Computed values

PBE0-D3(BJ)/SMD//B3LYP-D4 gives Ge(SiH3)2F-H + OH⁻ (aqueous Ge-H cleavage, SiGe cluster model) (3 further explicit waters, etchant at 1 mol/L, associative path) (remark: this method missed its lab check; ωB97M-V's barriers for Ge and SiGe are far above those from measured etch rates) a Gibbs energy barrier at 25 °C (largest rise from the reactants or any minimum reached first) of 88.4 kJ/mol and a log10 of the Eyring rate per bond in s⁻¹ (25 °C, 1 mol/L of etchant) of -2.7.
r²SCAN+rVV10 gives Sn-doped puckered GeS monolayer, Sn on the Ge sublattice, free-standing a most stable charge with Fermi level in mid gap of 0.00 e.
HSE06 on r²SCAN geometries predicts that an O atom (bonded to 4 In; 3.49 Å from the defect) at interstitial H (charge +1; as a hydroxyl; nearest metals Zn at 2.4 Å, In at 2.6 Å, Ga at 2.6 Å, In at 2.7 Å and In at 2.8 Å) in amorphous In-Ga-Zn oxide (In:Ga:Zn = 10:1:1) (remark: such values missed their lab check; a learned potential made the glass) has a quadrupole coupling C_Q of ¹⁷O of 2.49 MHz.
optB88-vdW//rev-vdW-DF2 gives the formation of C2* and H* from CHC* on the Mo/N-terminated β-Mo2N(001) slab (remark: the same calculation in rev-vdW-DF2 missed its lab check) an activation barrier from the adsorbed reactant of 1.07 eV.
DFT-HSE06 gives the point defect F_i in β-Ga2O3 (remark: a lower state may be missing; the guest may have taken a host atom's site; the carriers may be the host's own; a charge may not be stable; the host's gap may be too narrow; this method missed its lab check) a transition level above valence band (+3/+2) of 0.49 eV and a transition level below conduction band (+3/+2) of 3.73 eV.
RPBE gives Ag diffusion along the Σ9 (221)[1-10] symmetric tilt grain boundary in fcc Cu (remark: the same calculation in r2SCAN missed its lab check; may depend on the cell's width) an activation energy including any defect formation (along [1-10]) of 0.69 eV, an activation energy in the easiest direction minus the bulk's of -0.87 eV and an activation energy in the easiest direction minus the bulk's, plus the segregation energy of -1.06 eV.
CCSD(T)//ωB97X-D3(BJ) predicts that the gas-phase reaction e + MoF5(NH2) → NH2⁺ + MoF5 + 2e (remark: not checked against measurements; some of this molecule's thresholds have a large triples correction) has a thermochemical threshold energy at 0 K of 13.41 eV.
r²SCAN-D4//ωB97X-D3(BJ) gives the reaction Ti(O)H(g) + e⁻ → TiH⁺(g) + O⁻(g) + e⁻ (remark: not checked against measurements) a thermochemical threshold energy at 0 K of 12.40 eV.
r²SCAN+rVV10 gives a 4-atom W cluster on TiN(111), with a full layer of O in the places of the next N, and H on one O in three (remark: an idealized termination; this method missed its lab check; reactions weren't searched for, so a lower one may exist) an energy of a form that breaks surface bonds, relative to the lowest intact form of -3.17 eV.
r²SCAN with half a core hole gives an O atom (neighbours Ga at 1.89 Å (which has 4 O), Ga at 1.91 Å (4 O), In at 2.40 Å (5 O)) in non-crystalline In-Ga oxide of metal composition In:Ga = 1:1 (defect-free, quenched sample 1, rearranged to a lower form, 1 eV broadening, energy scale calibrated to ZnO's measured peak) (remark: such values missed their lab check; a learned potential made the glass) an onset of the O K-edge absorption (where the cross-section reaches 0.25 Mb) of 531.98 eV, a centroid of the O K-edge absorption (over 528 to 548 eV) of 538.73 eV, a peak energy of the O K-edge absorption (1st of 3 peaks) of 534.6 eV, a peak energy of the O K-edge absorption (2nd of 3 peaks) of 536.6 eV and a peak energy of the O K-edge absorption (3rd of 3 peaks) of 539.3 eV.
r²SCAN+rVV10 gives a short-circuited TaN(111)/ZnO(0001)/TaN(111) capacitor with a wurtzite film and N-terminated electrodes (8 cation planes thick, rock-salt TaN strained to fit the film, abrupt single-domain model) (remark: not checked against measurements; an electrode reconstructed) an out-of-plane strain in the film's middle (relative to the bulk at the same in-plane lattice) of -0.1 %.
harmonic transition-state theory on r²SCAN+rVV10//rev-vdW-DF2 predicts that the Br-transfer step from adsorbed AlBr2 to the Mo(321) surface, AlBr2* → AlBr* + Br* (remark: the same calculation in rev-vdW-DF2 missed its lab check on barriers; no saddle, as the path falls straight to the products; a reactant or product has no intact minimum) has a log10 of the backward rate constant in s⁻¹ (300 °C, per site at unit coverages) of 4.9.